Formula; Space group; Method; Largest Pockels coefficient [pm/V]; Largest n3r [pm/V]; Largest n3r over the permittivity along the field [pm/V]
Zn3B7O13Cl; R3c, No. 161; r²SCAN; 0.84; 4.36; 0.64